BEEF-vdW + harmonic transition-state theory on rescaled rev-vdW-DF2 geometries and vibrations gives outward hopping of atomic B at the Cu(110) facet (1.8 B atoms/nm², from the lowest-energy site at a depth of 2.15–4.3 Å to the lowest-energy site within 2.15 Å below the surface) (remark: not checked against measurements) a log₁₀(k/s⁻¹) at 200 °C of 8.8, a log₁₀(k/s⁻¹) at 300 °C of 9.6 and a log₁₀(k/s⁻¹) at 400 °C of 10.2.
rev-vdW-DF2 + harmonic transition-state theory predicts that outward hopping of atomic N at the Ru(10$\bar{1}$0) facet (10.1 N/nm² adlayer (7/cell), weakest-bound atom, 2.15–4.3 Å deep → subsurface ≤ 2.15 Å deep, most stable site of each range, rest on the surface) (remark: not checked against measurements; the saddle leads to a state with another adatom moved) has a log₁₀(k/s⁻¹) at 200 °C of 1.1, a log₁₀(k/s⁻¹) at 300 °C of 3.2 and a log₁₀(k/s⁻¹) at 400 °C of 4.6.
rev-vdW-DF2 + harmonic transition-state theory gives O diffusion into the Ti(0001) surface (1.9 O nm⁻², initial state: lowest-energy site ≤ 2.15 Å deep, final state: lowest-energy site 2.15–4.3 Å deep) (remark: this method missed its lab check; magnetic, but relaxed without spin; a lower route may have been missed) a log₁₀(k/s⁻¹) at 200 °C of -2.4, a log₁₀(k/s⁻¹) at 300 °C of 0.4 and a log₁₀(k/s⁻¹) at 400 °C of 2.3.
BEEF-vdW + harmonic transition-state theory on rescaled rev-vdW-DF2 geometries and vibrations predicts that outward migration of H at the FM Ni(111) surface (outward hop (≤2.15 Å deep → surface) of the weakest-bound H from a 14.7 nm⁻² layer (7 per cell), most stable site to most stable site, other adatoms kept on the surface, no tunneling correction) (remark: not checked against measurements; the saddle leads to a state with another adatom moved) has a log₁₀(k/s⁻¹) at 200 °C of 10.5, a log₁₀(k/s⁻¹) at 300 °C of 10.9 and a log₁₀(k/s⁻¹) at 400 °C of 11.2.
r2SCAN+rVV10 + harmonic transition-state theory on rescaled rev-vdW-DF2 geometries and vibrations gives inward hopping of F atoms at the NiSi(111) surface with Ni/Si termination (b < a < c setting, least strongly bound atom of a 5.2 nm⁻² F adlayer (4/cell), the rest staying adsorbed, lowest-energy site ≤ 2.15 Å deep → lowest-energy site 2.15–4.3 Å deep) (remark: not checked against measurements; metastable, as a structure with another adatom moved lies lower) a log₁₀(k/s⁻¹) at 200 °C of 7.7, a log₁₀(k/s⁻¹) at 300 °C of 8.6 and a log₁₀(k/s⁻¹) at 400 °C of 9.3.
RPBE + harmonic transition-state theory on rescaled rev-vdW-DF2 geometries and vibrations predicts that O diffusion into the Pd(111) surface (6 O adatoms per cell (10.1 per nm²), the least tightly bound one going from its lowest-energy adsorbed state to its lowest-energy absorbed state up to 2.15 Å deep, the rest staying on the surface) (remark: not checked against measurements; the highest saddle may be that of a move along the surface; rough, as the saddle is mainly a motion of other atoms; the saddle leads to a state with another adatom moved) has a log₁₀(k/s⁻¹) at 200 °C of 7.4, a log₁₀(k/s⁻¹) at 300 °C of 8.4 and a log₁₀(k/s⁻¹) at 400 °C of 9.1.
rev-vdW-DF2 + harmonic transition-state theory gives C diffusion into the Mo(111) surface (carbon coverage 1.9 nm⁻², from the most favorable site on the surface to the most favorable one at most 2.15 Å beneath it) (remark: this method missed its lab check) a log₁₀(k/s⁻¹) at 200 °C of -11.7, a log₁₀(k/s⁻¹) at 300 °C of -7.4 and a log₁₀(k/s⁻¹) at 400 °C of -4.4.
r2SCAN+rVV10 + harmonic transition-state theory on rescaled rev-vdW-DF2 geometries and vibrations predicts that S migration (outward) at IrSi(011) (Si termination) (b<a<c axes, S at 1.3 atoms per nm², from the minimum-energy site in the 0–2.15 Å depth range to the minimum-energy site at the surface) (remark: not checked against measurements; metastable, as a structure with a displaced host atom lies over 1 eV lower; a whole plane shifted sideways, so it may depend on the slab's size; a lower route may have been missed; the saddle leads to a state with a displaced host atom) has a log₁₀(k/s⁻¹) at 200 °C of 6.7, a log₁₀(k/s⁻¹) at 300 °C of 7.8 and a log₁₀(k/s⁻¹) at 400 °C of 8.6.
r2SCAN+rVV10 + harmonic transition-state theory on rescaled rev-vdW-DF2 geometries and vibrations predicts that inward transport of S at the Al-terminated γ-TiAl(110) surface (indices of the four-atom cell, 1.5 S atoms/nm², from its most stable site up to 2.15 Å deep to that 2.15 to 5 Å deep) (remark: not checked against measurements; the slab may have a lower magnetic state; metastable, as a structure with a displaced host atom lies lower) has a log₁₀(k/s⁻¹) at 200 °C of -13.4, a log₁₀(k/s⁻¹) at 300 °C of -8.8 and a log₁₀(k/s⁻¹) at 400 °C of -5.5.
transition-state theory on r2SCAN+rVV10 gives the reaction Si-O + NH3 → Si-NH2 + H-O of one molecule with one Si-O bond in amorphous phase of HfSiO$_{4}$ (attack on Si bonded to 4 O, cleaving one typical 1.62 Å bond to O that bridges 2 Si at 138°) (remark: not checked against measurements; a learned potential made the glass; other bonds change too; the search is unsure in glasses with a metal; includes the molecule's move from another atom, where it may react more easily; no tunnelling or back reaction) a log10 of the first-order rate constant in s⁻¹ at 400 °C for a molecule adjacent to the bond of -3.2 and a log10 of the first-order rate constant in s⁻¹ at 900 °C for a molecule adjacent to the bond of 4.0.
transition-state theory on r2SCAN+rVV10 predicts that the reaction Si-O + NH3 → Si-NH2 + H-O of one molecule with one Si-O bond in amorphous phase of Hf$_{2}$Si$_{2}$O$_{5}$N$_{2}$ (at one 1.61 Å bond picked for a low product, with the attacked Si bonded to 3 O and 1 N, and the leaving O to 1 Si and 1 Hf at an angle of 97° to the bond) (remark: not checked against measurements; a learned potential made the glass; other bonds change too; the search is unsure in glasses with a metal; the highest of 2 saddles; includes the molecule's move from another atom, where it may react more easily; no tunnelling or back reaction) has a log10 of the first-order rate constant in s⁻¹ at 400 °C for a molecule adjacent to the bond of 4.2 and a log10 of the first-order rate constant in s⁻¹ at 900 °C for a molecule adjacent to the bond of 8.3.
rev-vdW-DF2 + harmonic transition-state theory predicts that outward diffusion of C at the Si/Ti-terminated Ti5Si3(0001) surface (2.1 C atoms/nm², from its most stable site 2.15 to 4.3 Å deep to that up to 2.15 Å deep) (remark: not checked against measurements) has a log₁₀(k/s⁻¹) at 200 °C of -23.0, a log₁₀(k/s⁻¹) at 300 °C of -16.7 and a log₁₀(k/s⁻¹) at 400 °C of -12.2.